{"formula": "Ti4CN3", "sg": "P4/mmm", "case": "(110) surface, 8.5 Å film", "xc": "DFT-PBEsol", "surface energy per unit area [J m-2]": 1.55}
{"formula": "β-Si3N4(0001) surface", "sg": "P63/m", "case": "film thickness 7.3 Å", "experimental value": "Si3N4 (phase not stated): mean surface energy 1.8 J/m² (clean powder surface)", "xc": "PW91", "remark": "doubtful: it includes the strain energy of another functional's geometry", "surface energy per unit area [J m-2]": 2.71}
{"formula": "ordered In0.8Ga0.2P(11-20) surface", "sg": "R3m", "case": "film thickness 6.1 Å", "xc": "r2SCAN+D3(BJ)-ATM", "surface energy per unit area [J m-2]": 0.87}
{"formula": "PtPdSrAs2(110) surface", "sg": "P4/nmm", "case": "film thickness 6.6 Å", "xc": "DFT-PBE", "remark": "doubtful: it includes the strain energy of another functional's geometry", "surface energy per unit area [J m-2]": 0.73}